Calculated properties

Q: What does DFT-r2SCAN give for NiRh9Ir2 (space group P4/mmm)?
A: The resistivity × MFP, worst axis is 11.4 ×10⁻¹⁶ Ω m².

Task: estimate the r2SCAN+rVV10 result for NiPtTe3 (space group No. 166).
Answer: resistivity × MFP, worst axis 52.5 ×10⁻¹⁶ Ω m²

Task: estimate the r2SCAN+U result for Sr3YNi2O8 (space group Amm2).
Answer: resistivity × MFP, worst axis 686 ×10⁻¹⁶ Ω m² and charge-current spin polarization P_j 100 %

Task: estimate the DFT-r2SCAN result for Rh12Ir3Cu (space group No. 123).
Answer: resistivity × MFP, worst axis 9.07 ×10⁻¹⁶ Ω m²

Q: What does DFT-r2SCAN give for Ru2Al3 (space group No. 139)?
A: The resistivity × MFP, worst axis is 31.5 ×10⁻¹⁶ Ω m².

Q: What does r2SCAN+rVV10 give for GdThAs2 (space group R-3m)?
A: The resistivity × MFP, worst axis is 20.4 ×10⁻¹⁶ Ω m².

Q: What does DFT-r2SCAN give for Sc3RhIn3Sn2 (space group No. 189)?
A: The resistivity × MFP, worst axis is 28.9 ×10⁻¹⁶ Ω m².

Q: What does DFT-r2SCAN give for Mo2IrB2 (space group No. 71)?
A: The resistivity × MFP, worst axis is 14.3 ×10⁻¹⁶ Ω m².

Task: estimate the r2SCAN+rVV10 result for Sr2CeI6 (space group No. 12).
Answer: resistivity × MFP, worst axis 985 ×10⁻¹⁶ Ω m² and charge-current spin polarization P_j 100 %

Q: What does DFT-r2SCAN give for Ti3Cr2Si3 (space group No. 193)?
A: The resistivity × MFP, worst axis is 77.4 ×10⁻¹⁶ Ω m².

Q: What does DFT-r2SCAN give for Ti2AlN (space group R3m)?
A: The resistivity × MFP, worst axis is 19.3 ×10⁻¹⁶ Ω m².

Q: What does DFT-r2SCAN give for Mg2AuZn (space group No. 123)?
A: The resistivity × MFP, worst axis is 9.74 ×10⁻¹⁶ Ω m².

Q: What does DFT-r2SCAN give for CoPt12Ga3 (space group P4/mmm)?
A: The resistivity × MFP, worst axis is 15.3 ×10⁻¹⁶ Ω m² and the charge-current spin polarization P_j is 5 %.

Task: estimate the DFT-r2SCAN result for Pd6AgBi2 (space group C2/m).
Answer: resistivity × MFP, worst axis 21.6 ×10⁻¹⁶ Ω m²

Task: estimate the DFT-r2SCAN result for TiCu5Zn4 (space group No. 123).
Answer: resistivity × MFP, worst axis 14.2 ×10⁻¹⁶ Ω m²

Q: What does DFT-r2SCAN give for BaSr2 (space group R-3m)?
A: The resistivity × MFP, worst axis is 65.2 ×10⁻¹⁶ Ω m².

Task: estimate the DFT-r2SCAN result for WRu5Si4 (space group No. 123).
Answer: resistivity × MFP, worst axis 31.5 ×10⁻¹⁶ Ω m²

Q: What does DFT-r2SCAN give for Ti4BC2 (space group No. 63)?
A: The resistivity × MFP, worst axis is 27.0 ×10⁻¹⁶ Ω m².

Q: What does DFT-r2SCAN give for Ni6CuZn5 (space group Immm)?
A: The resistivity × MFP, worst axis is 16.2 ×10⁻¹⁶ Ω m².

Task: estimate the DFT-r2SCAN result for Pt2Cu3Zn4 (space group No. 12).
Answer: resistivity × MFP, worst axis 14.3 ×10⁻¹⁶ Ω m²

Q: What does DFT-r2SCAN give for BaPd6As2 (space group No. 123)?
A: The resistivity × MFP, worst axis is 27.6 ×10⁻¹⁶ Ω m².

Q: What does DFT-r2SCAN give for TaCuGa (space group No. 38)?
A: The resistivity × MFP, worst axis is 36.8 ×10⁻¹⁶ Ω m².

Q: What does DFT-r2SCAN give for MgTi5S10 (space group No. 2)?
A: The resistivity × MFP, worst axis is 183 ×10⁻¹⁶ Ω m².

Q: What does DFT-r2SCAN give for RuPdGaAl (space group No. 47)?
A: The resistivity × MFP, worst axis is 17.3 ×10⁻¹⁶ Ω m².